Simulation summary

Calculations on gaseous GaEt⁺ (doublet, cation of: ethylgallium) with ωB97X-D3(BJ) yield a zero-point vibrational energy of 1.719 eV, a lowest harmonic frequency of 150 cm-1 and a highest vibrational frequency in the harmonic approximation of 3181 cm-1.
Calculations on a parallel-stacked MoS$_2$/WS$_2$/MoS$_2$ sandwich structure (AbA BcB AbA) (sites labeled bottom to top, uppercase for anions and lowercase for cations, strained to the same lattice parameter) with HSE06 on r²SCAN+rVV10 geometries (remark: not checked against measurements) yield a theoretical bandgap of 1.44 eV.
With transition-state theory on HSE06-D3(BJ)//r²SCAN+rVV10, we obtain for the reaction Mo(C6H6)2 → Mo(C6H6)* + C6H6 on methylated amorphous SiO2 (a model of SiOCH), with 2.8 Si-CH3 and 1.4 OH per nm² (1.45 nm² cell, gas at 10 Pa) (remark: r2SCAN+rVV10 missed its lab check on sticking probabilities; a lower path may exist; a structure isn't fully relaxed; an upper limit; from a constrained structure, not a true saddle; one patch of a glass that a learned potential made; the slab may have a lower form; with estimated vibrations) a log₁₀ of the net reaction rate per surface site (s⁻¹) at 150 °C, side reactions ignored of -20.8, a log₁₀ of the net reaction rate per surface site (s⁻¹) at 250 °C, side reactions ignored of -16.3, a log₁₀ of the net reaction rate per surface site (s⁻¹) at 350 °C, side reactions ignored of -13.2 and a log₁₀ of the net reaction rate per surface site (s⁻¹) at 450 °C, side reactions ignored of -10.9.
Calculations on the reaction [C4H10N]* + Ru(EtCp)2 → EtCp* + [C4H10N]Ru(EtCp) (Ru(EtCp)2 = bis(ethylcyclopentadienyl)ruthenium) at a full inhibitor layer of butylamine (bound by BuNH2 → C4H10N* + ½ H2; 6.1 per nm²), less one molecule per cell, on clean Cu(111) surface (1.48 nm² supercell, gas pressure 10 Pa) with transition-state theory on r²SCAN+rVV10 (remark: not checked against measurements; a higher saddle may lie on the way; an inhibitor lifts off the surface, over an unknown barrier; from a constrained structure, not a true saddle; includes a rearrangement of the surface; the reference layer relaxed to a lower form; the top may be a constrained point on the way into the layer; with estimated vibrations) yield a log10 of the prefactor of the reaction from the adsorbed state in s⁻¹ at 250 °C of 13.9 and a log10 of the rate constant from the adsorbed state in s⁻¹ at 250 °C of -11.1.
Calculations on H$_3$SiO$_4$⁻ binding to [Ce(H$_2$O)$_8$]³⁺ in water (giving [Ce(H$_3$SiO$_4$)(H$_2$O)$_7$]²⁺ + H$_2$O) (ligand, in any protonation state: silicate) with PBE0-D3(BJ)/SMD//B3LYP-D4 with 12 explicit outer waters (remark: the same calculation in ωB97M-V/SMD missed its lab check; the method's mean absolute error on like measurements is 2.2 log units) yield a log stability constant (log₁₀ K) at 25 °C of 5.1.
Calculations on the gas-phase dissociative electron attachment e⁻ + TaHF → TaH + F⁻ with r²SCAN-D4//ωB97X-D3(BJ) (remark: not checked against measurements; includes a large, rough spin-orbit shift; a ground state's spin is unsure) yield a thermodynamic threshold (T = 0 K) of 3.23 eV.
With DD-PBE0 on r²SCAN+rVV10 geometries, we obtain for SrTiO$_3$ perovskite ((111)-oriented film under +2% biaxial strain, space group Cc) (remark: not checked against measurements; functionals give different space groups) a theoretical bandgap of 3.62 eV.
With HSE06 ΔSCF on r²SCAN geometries, we obtain for a Ga atom (with a share of the trapped electrons; neighbours O at 1.84 and 1.86 Å; nearest metal In at 2.76 Å; 2.09 Å from the defect) at an O vacancy holding one H (charge -1; as H on metal; the missing O was bonded to 1 In and 2 Ga; nearest metals Ga at 1.9 Å, Ga at 2.1 Å, In at 2.2 Å, In at 3.5 Å and Ga at 3.7 Å) in amorphous In-Ga mixed oxide with a molar In-to-Ga ratio of 1:1 (remark: not checked against measurements; a learned potential made the glass; metals trap two of the electrons, and in HSE06 such forms are almost never as stable as charge +1; without the cell's charged background, about 0.2 eV higher per unit of positive charge) a Ga 2p core-level binding energy shift relative to the Ga average in the defect-free film of -0.42 eV.
Calculations on Cr single atom on suspended monolayer h-BN containing a four-atom vacancy cluster (B + 3 nearest neighbours) with HSE06+rVV10 on r²SCAN+rVV10 geometries (remark: the same calculation in r2SCAN+rVV10 missed its lab check) yield an adsorption energy at the most stable site, relative to the isolated atom (positive = bound) of 1.33 eV and a lowest-energy-site energy with respect to an adatom on the pristine monolayer of -1.14 eV.
Calculations on an O atom (bonded to 1 In, 1 Ga and 1 Zn at 1.88 to 2.05 Å) in InGaZnO$_4$ (amorphous, low density, 5.24 g/cm³) (undefected host, quenched structure no. 8) with r²SCAN with semicore states (remark: such values missed their lab check; a learned potential made the glass) yield a C_Q(¹⁷O) of 4.95 MHz.
With HSE06, we obtain for substitutional Pt on the Si site in zinc-blende Si$_{0.5}$Ge$_{0.5}$ (chemically ordered alloy, most stable configuration at every charge state) (remark: the same atoms are lower as another defect; the spin is unsure; not checked against measurements) a (+/0) defect level above the top of the valence band of 0.26 eV, a pressure coefficient of the (+1/0) charge transition level with respect to the valence band edge of -5 meV/GPa and a pressure coefficient of the (+1/0) transition level relative to the conduction band, as depth below the CBM of -12 meV/GPa.
With r2SCAN, we obtain for Y/Ta co-substituted Hf$_{0.5}$Zr$_{0.5}$O$_2$ (monoclinic, P21/c) with cation fractions of 3.12% and 3.12%, respectively (zero pressure, one Hf$_{15}$Zr$_{15}$YTaO$_{64}$ SQS) (remark: not checked against measurements) a theoretical bandgap (counting any defect levels) of 4.08 eV.
With LC-ωPBE, we obtain for a near-interface N dangling bond back-bonded to two Ga and one Al for Si$_3$N$_4$ on polar Al$_{0.25}$Ga$_{0.75}$N faces (0.9 Å into the Al0.25Ga0.75N from interface 2, the N face, (000-1), of Al0.25Ga0.75N against Si3N4, total charge 0, reaction: N• + H2 → N-H + H) (remark: one path at one site in one model; the released atom ends up bonded, not free; an end point may not be fully relaxed; the path dips below its end; not checked against measurements) a ΔE$_{FS}$ vs. DB⁰ + H$_2$(g) of -0.43 eV.
With RPBE//r²SCAN+rVV10, we obtain for the β-Si$_3$N$_4$ (10-10) facet modified from the bare state by swapping out 2 N for 3 O at a coverage of 2.3 swaps per nm² (surface area of 1.32 nm² per cell) (remark: a rebuilt layer, which a real surface needn't reach) a change in vacuum level on surface modification, aligned to the potential in the slab interior of -0.20 eV.
Calculations on a Mo atom (in ClMoO2; bonded to 2 O and Cl, and to 2 Si and Ti of the surface) of reacted MoO2Cl2 (split into ClMoO2 (on Si and Ti) and Cl (on Ti)) on clean (001)-oriented C54 TiSi$_2$ surface (coverage 0.64 × 10¹⁴ cm⁻²) with PBEsol ΔSCF on r²SCAN+rVV10 geometries (remark: its lab check passed, but had no case like this; the thin slab distorts; the surface is metastable, as it has a lower form; its calibration, in a metal, may not carry over; other products may be lower; less sure for a transition metal in a compound) yield a Mo 3d5/2 BE (vs. E$_F$, one-point calibration to experiment) of 228.48 eV.
With r2SCAN, we obtain for Ag at a Σ = 5 (001) twist boundary in bcc Mo (1 solute atom per 0.99 nm²) (remark: this method missed its lab check) a minimum segregation energy over all sites, relative to a substitutional site in bulk Mo (negative if bound) of -0.98 eV.